Simulation summary

| crystal | space group | functional | remark | ΔH_mix relative to BiS2 (P-1) and BiTe2 (P-1) [meV atom⁻¹] |
|---|---|---|---|---|
| BiTeS | #1 | PBEsol | doubtful: the cell and its end members may not have kept one structure | 26.13 |